| Compound | Space group | Case | Theory | Calculated bandgap [eV] | experiment |
|---|---|---|---|---|---|
| monoclinic Al$_2$GaIn$_5$N$_8$ | Cm, monoclinic | under biaxial strain of -1.2% in the (001) plane | HSE06@PBE | 1.58 | - |
| CsVBr3 | P63/mmc | spins ferromagnetic | r2SCAN | 1.47 | - |
| trigonal PbSiGe$_2$ | P3m1, trigonal | - | PW91 | 0.00 | - |
| monoclinic GeSi$_2$N$_4$ | Pm, monoclinic | at 20 GPa | PBE+D3 | 4.20 | - |
| RuAg2 | Fm-3m | - | PBEsol | 0.00 | - |
| monoclinic ordered Hf$_{0.5}$Zr$_{0.5}$O$_2$ | P2$_1$, monoclinic | under biaxial strain of -3.6% in the (001) plane | PBE0@PBE | 6.61 | - |
| HfTi3O8 | C2/m | -3% uniaxial strain along [010] | GFN1-xTB (tight binding) | 1.47 | - |
| trigonal ordered CdS$_{0.5}$Se$_{0.5}$ | P3m1, trigonal | under biaxial strain of +1.5% in the (0001) plane | HSE06@PBE | 1.63 | - |
| hexagonal aluminium nitride | P$\bar{6}$m2, hexagonal | - | LDA | 1.78 | AlN (P63mc): band gap = 6.1 eV |
| monoclinic Al$_2$GaP$_3$ | Cm, monoclinic | - | HSE06@PBE | 2.39 | - |
| orthorhombic SnHf$_2$SiO$_8$ | Imm2, orthorhombic | - | PBEsol | 2.49 | - |
| hexagonal CuLiS | P6$_3$/mmc, hexagonal | under biaxial strain of +3% in the (0001) plane | HSE06 | 1.57 | CuLiS (phase not stated): optical gap = 2.0 eV (assuming indirect transition, sputtered film, optical transmission and reflection) |